Computed values

At the r2SCAN molecular dynamics level, the recoil ejection of CuO from the surface of clean Cu(111) surface after addition of 9.1 O/nm² (kick along the outward normal to the group CuO as a whole with ligands that it shared with its neighbours, which has 6 Cu-Cu, 1 Cu-O and 2 O-Cu bonds to the surface and whose Cu lies 0.75 Å below the highest atom, 0.66 nm² cell at 0 K, one trajectory after a recoil of 11.09 eV) (remark: may be off, as the trajectory didn't conserve energy well) shows an outward z-displacement of CuO at time 10.03 fs of 0.510 Å, an outward z-displacement of CuO at time 21.1 fs of 1.03 Å, an outward z-displacement of CuO at time 32.97 fs of 1.52 Å, an outward z-displacement of CuO at time 48.4 fs of 2.08 Å, an outward z-displacement of CuO at time 63.94 fs of 2.55 Å and an outward z-displacement of CuO at time 81.58 fs of 3.00 Å.